formula  symmetry  case  method  remark  nearest-neighbour N–Zr distance, charge state -3 [Å]
monoclinic ZrO2  P21/c  interstitial N  r2SCAN  the guest may have taken a host atom's site  2.00